First-principles data

Nb-Ir-Zn compound NbIrZn (P6̄m2)
functional: DFT-PBEsol
ρ0λ averaged over transport directions: 8.996 10⁻¹⁶ Ω m²
ρ0λ within the basal plane: 10.65 10⁻¹⁶ Ω m²
ρ0λ along c: 6.862 10⁻¹⁶ Ω m²
Hill-averaged Poisson ratio: 0.367
isotropic aggregate VP: 4.952 km/s
isotropic aggregate VS: 2.272 km/s

titanium niobium germanide (TiNbGe) (I4/mmm)
functional: DFT-PBEsol
ρ0λ averaged over transport directions: 12.92 10⁻¹⁶ Ω m²
ρ0λ within the basal plane: 11.50 10⁻¹⁶ Ω m²
ρ0λ along c: 17.14 10⁻¹⁶ Ω m²
total energy with respect to the P6̄2m structure: 45.89 meV/atom
Hill-averaged Poisson ratio: 0.369

Mo-Cu compound MoCu₂ (Fd3̄m)
functional: DFT-r2SCAN
remark: doubtful: two programs disagree under PBEsol
ρ0λ averaged over transport directions: 9.066 10⁻¹⁶ Ω m²

Sc-Pt-Pd compound ScPtPd₂ (P4/mmm)
functional: DFT-PBEsol
ρ0λ averaged over transport directions: 10.73 10⁻¹⁶ Ω m²
ρ0λ within the basal plane: 12.12 10⁻¹⁶ Ω m²
ρ0λ along c: 8.728 10⁻¹⁶ Ω m²
Hill-averaged Poisson ratio: 0.306
isotropic aggregate VP: 4.940 km/s
isotropic aggregate VS: 2.611 km/s

W-Rh-Al compound WRh₂Al (I4/mmm)
functional: DFT-PBEsol
ρ0λ averaged over transport directions: 8.101 10⁻¹⁶ Ω m²
ρ0λ within the basal plane: 7.567 10⁻¹⁶ Ω m²
ρ0λ along c: 9.432 10⁻¹⁶ Ω m²
Hill-averaged Poisson ratio: 0.354
isotropic aggregate VP: 5.510 km/s
isotropic aggregate VS: 2.622 km/s

lanthanum palladium gallium silicide (LaPdGaSi) (R3m)
functional: DFT-PBEsol
ρ0λ averaged over transport directions: 15.62 10⁻¹⁶ Ω m²
ρ0λ within the basal plane: 13.34 10⁻¹⁶ Ω m²
ρ0λ along c: 23.77 10⁻¹⁶ Ω m²
Hill-averaged Poisson ratio: 0.307
isotropic aggregate VP: 4.726 km/s
isotropic aggregate VS: 2.494 km/s

NbRuSi (I4mm)
functional: DFT-PBEsol
ρ0λ averaged over transport directions: 11.00 10⁻¹⁶ Ω m²
ρ0λ within the basal plane: 10.09 10⁻¹⁶ Ω m²
ρ0λ along c: 13.43 10⁻¹⁶ Ω m²
Hill-averaged Poisson ratio: 0.303
isotropic aggregate VP: 6.601 km/s
isotropic aggregate VS: 3.509 km/s

Pt-Zn compound PtZn₃ (P6̄m2)
functional: DFT-PBEsol
ρ0λ averaged over transport directions: 9.515 10⁻¹⁶ Ω m²
ρ0λ within the basal plane: 9.670 10⁻¹⁶ Ω m²
ρ0λ along c: 9.219 10⁻¹⁶ Ω m²
Hill-averaged Poisson ratio: 0.343
isotropic aggregate VP: 4.067 km/s
isotropic aggregate VS: 1.988 km/s

lanthanum platinum nickel silicide (LaPtNiSi) (R3m)
functional: DFT-PBEsol
ρ0λ averaged over transport directions: 12.72 10⁻¹⁶ Ω m²
ρ0λ within the basal plane: 9.998 10⁻¹⁶ Ω m²
ρ0λ along c: 27.93 10⁻¹⁶ Ω m²
Hill-averaged Poisson ratio: 0.375
isotropic aggregate VP: 4.083 km/s
isotropic aggregate VS: 1.824 km/s

TiTaWPt (P4mm)
functional: DFT-PBEsol
ρ0λ averaged over transport directions: 11.45 10⁻¹⁶ Ω m²
ρ0λ within the basal plane: 10.76 10⁻¹⁶ Ω m²
ρ0λ along c: 13.13 10⁻¹⁶ Ω m²
Hill-averaged Poisson ratio: 0.364
isotropic aggregate VP: 4.543 km/s
isotropic aggregate VS: 2.102 km/s

Ni2CuIn (I4/mmm)
functional: DFT-PBEsol
ρ0λ averaged over transport directions: 9.848 10⁻¹⁶ Ω m²
ρ0λ within the basal plane: 13.21 10⁻¹⁶ Ω m²
ρ0λ along c: 6.527 10⁻¹⁶ Ω m²
Hill-averaged Poisson ratio: 0.337
isotropic aggregate VP: 5.066 km/s
isotropic aggregate VS: 2.514 km/s

Mg-Co-Al compound MgCo₂Al₃ (P4/mmm), same cell size and shape as MgRu₂Al₃
functional: DFT-PBEsol
ρ0λ averaged over transport directions: 19.63 10⁻¹⁶ Ω m²
ρ0λ within the basal plane: 18.50 10⁻¹⁶ Ω m²
ρ0λ along c: 22.36 10⁻¹⁶ Ω m²